According to r2SCAN+rVV10, K$_{3}$Ga$_{2}$Sb$_{2}$ [#71] has a mean Bader charge (K) of 0.75 e, a mean Bader charge (Ga) of -0.12 e and a mean Bader charge (Sb) of -1.02 e.

According to r2SCAN+U, Ce$_{3}$PuO$_{4}$Cl$_{4}$ [#99] has a mean Bader charge (Ce) of 2.12 e, a mean Bader charge (Pu) of 2.11 e, a mean Bader charge (O) of -1.33 e and a mean Bader charge (Cl) of -0.78 e.

At the DFT-r2SCAN level, Au$_{2}$ZnIn [#99] shows a mean Bader charge (Au) of -0.62 e, a mean Bader charge (Zn) of 0.49 e and a mean Bader charge (In) of 0.74 e.

At the DFT-r2SCAN level, Sc$_{2}$TiRu$_{3}$ [#123] shows a mean Bader charge (Sc) of 1.48 e, a mean Bader charge (Ti) of 1.43 e and a mean Bader charge (Ru) of -1.46 e.

According to DFT-r2SCAN, Sc$_{5}$CuAl$_{4}$ [#123] has a mean Bader charge (Sc) of 1.32 e, a mean Bader charge (Cu) of -1.43 e and a mean Bader charge (Al) of -1.29 e.

At the DFT-r2SCAN level, Sc$_{4}$AlC$_{2}$S [#187] shows a mean Bader charge (Sc) of 1.70 e, a mean Bader charge (Al) of -1.04 e, a mean Bader charge (C) of -2.20 e and a mean Bader charge (S) of -1.38 e.

At the r2SCAN+rVV10 level, Ag$_{3}$HfS$_{4}$ [#215] shows a mean Bader charge (Ag) of 0.40 e, a mean Bader charge (Hf) of 1.98 e and a mean Bader charge (S) of -0.80 e.

At the DFT-r2SCAN level, Hf$_{2}$Pt$_{3}$Au$_{3}$ [#155] shows a mean Bader charge (Hf) of 1.96 e, a mean Bader charge (Pt) of -0.83 e and a mean Bader charge (Au) of -0.48 e.

At the DFT-r2SCAN level, YNi$_{3}$Ga$_{4}$ [#123] shows a mean Bader charge (Y) of 1.74 e, a mean Bader charge (Ni) of -0.77 e and a mean Bader charge (Ga) of 0.14 e.

At the DFT-r2SCAN level, KLa(NH$_{2}$)$_{4}$ [#15] shows a mean Bader charge (K) of 0.84 e, a mean Bader charge (La) of 2.14 e, a mean Bader charge (N) of -1.37 e and a mean Bader charge (H) of 0.31 e.

At the DFT-r2SCAN level, Mo$_{4}$Co$_{2}$C [#227] shows a mean Bader charge (Mo) of 0.63 e, a mean Bader charge (Co) of -0.45 e and a mean Bader charge (C) of -1.62 e.

At the DFT-r2SCAN level, BiSc$_{4}$TeSe$_{2}$ [#10] shows a mean Bader charge (Bi) of -1.53 e, a mean Bader charge (Sc) of 1.55 e, a mean Bader charge (Te) of -1.38 e and a mean Bader charge (Se) of -1.65 e.

At the r2SCAN+U level, CaTiO(PO$_{4}$) [#15] shows a mean Bader charge (Ca) of 1.66 e, a mean Bader charge (Ti) of 2.08 e, a mean Bader charge (P) of 3.87 e and a mean Bader charge (O) of -1.52 e.

At the r2SCAN+U level, Ag$_{2}$CuF$_{6}$ [#14] shows a mean Bader charge (Ag) of 1.29 e, a mean Bader charge (Cu) of 1.45 e and a mean Bader charge (F) of -0.67 e.

According to r2SCAN+rVV10, La2SbS [P-3m1] has a mean Bader charge (La) of 1.57 e, a mean Bader charge (Sb) of -1.59 e and a mean Bader charge (S) of -1.55 e.

According to DFT-r2SCAN, K$_{2}$Cd(CO$_{3}$)$_{2}$ [#166] has a mean Bader charge (K) of 0.87 e, a mean Bader charge (Cd) of 1.47 e, a mean Bader charge (C) of 2.35 e and a mean Bader charge (O) of -1.32 e.

According to DFT-r2SCAN, CaCO$_{3}$ [#2] has a mean Bader charge (Ca) of 1.67 e, a mean Bader charge (C) of 2.37 e and a mean Bader charge (O) of -1.35 e.

At the DFT-r2SCAN level, Ca$_{2}$RhPd$_{3}$Ga$_{4}$ [#115] shows a mean Bader charge (Ca) of 1.45 e, a mean Bader charge (Rh) of -0.80 e, a mean Bader charge (Pd) of -1.00 e and a mean Bader charge (Ga) of 0.23 e.

According to DFT-r2SCAN, BaPtTaO6 [P312] has a mean Bader charge (Ba) of 1.71 e, a mean Bader charge (Pt) of 1.81 e, a mean Bader charge (Ta) of 2.99 e and a mean Bader charge (O) of -1.09 e.

According to DFT-r2SCAN, ZnBeSe$_{2}$ [#33] has a mean Bader charge (Zn) of 0.83 e, a mean Bader charge (Be) of 1.64 e and a mean Bader charge (Se) of -1.23 e.

At the DFT-r2SCAN level, Sc3Zr2Zn [P4/mmm] shows a mean Bader charge (Sc) of 1.17 e, a mean Bader charge (Zr) of -1.01 e and a mean Bader charge (Zn) of -1.49 e.

According to DFT-r2SCAN, Ni$_{3}$Mn$_{3}$S$_{8}$ [#166] has a mean Bader charge (Ni) of 0.66 e, a mean Bader charge (Mn) of 1.31 e and a mean Bader charge (S) of -0.74 e.

At the r2SCAN+rVV10 level, C11H9N3O4 [P21/m] shows a mean Bader charge (C) of 0.62 e, a mean Bader charge (H) of 0.24 e, a mean Bader charge (O) of -1.25 e and a mean Bader charge (N) of -1.30 e.

According to DFT-r2SCAN, NbV [#221] has a mean Bader charge (Nb) of -0.14 e and a mean Bader charge (V) of 0.14 e.

According to DFT-r2SCAN, K$_{3}$La(PO$_{4}$)$_{2}$ [#11] has a mean Bader charge (K) of 0.87 e, a mean Bader charge (La) of 2.28 e, a mean Bader charge (P) of 3.85 e and a mean Bader charge (O) of -1.57 e.

At the DFT-r2SCAN level, V$_{7}$Ga$_{3}$ [#12] shows a mean Bader charge (V) of 0.42 e and a mean Bader charge (Ga) of -0.99 e.

At the r2SCAN+rVV10 level, Tl$_{3}$PaPu$_{3}$Se$_{8}$ [#166] shows a mean Bader charge (Tl) of 0.58 e, a mean Bader charge (Pa) of 2.09 e, a mean Bader charge (Pu) of 1.71 e and a mean Bader charge (Se) of -1.12 e.

At the DFT-r2SCAN level, La$_{6}$ZnGe$_{2}$S$_{14}$ [#143] shows a mean Bader charge (La) of 1.96 e, a mean Bader charge (Zn) of 0.97 e, a mean Bader charge (Ge) of 1.44 e and a mean Bader charge (S) of -1.11 e.

At the DFT-r2SCAN level, La2MgAu3Al4 [P-4m2] shows a mean Bader charge (La) of 1.53 e, a mean Bader charge (Mg) of 1.45 e, a mean Bader charge (Au) of -2.77 e and a mean Bader charge (Al) of 0.95 e.

At the DFT-r2SCAN level, MgGeSiO$_{5}$ [#15] shows a mean Bader charge (Mg) of 1.77 e, a mean Bader charge (Ge) of 2.65 e, a mean Bader charge (Si) of 3.32 e and a mean Bader charge (O) of -1.55 e.

At the DFT-r2SCAN level, Sc$_{2}$VCo$_{3}$ [#194] shows a mean Bader charge (Sc) of 1.46 e, a mean Bader charge (V) of 0.48 e and a mean Bader charge (Co) of -1.13 e.

At the DFT-r2SCAN level, Rb$_{7}$Au$_{4}$Br [#8] shows a mean Bader charge (Rb) of 0.73 e, a mean Bader charge (Au) of -1.05 e and a mean Bader charge (Br) of -0.88 e.